Computed values

Compound, Symmetry, Functional, Calculated band gap of the insulating spin channel [eV]
Am2O2(SO4), "C2/c, No. 15", DFT (r2SCAN), 5.22
Rb2K3US6, "C2/m, No. 12", r2SCAN+rVV10, 1.50
Mn3Fe(PO4)6, R3, r2SCAN+U, 2.49
K4NaMg3F12, "Im-3m, No. 229", DFT (r2SCAN), 8.37
K3SrAm2O6, "C2/m, No. 12", DFT (r2SCAN), 4.73
Sr5Cr5O14, R-3m, r2SCAN+U, 2.46
Sr3TcO6, P21/c, DFT (r2SCAN), 1.77
NaFeTc2O8, "C2/m, No. 12", r2SCAN+U, 3.08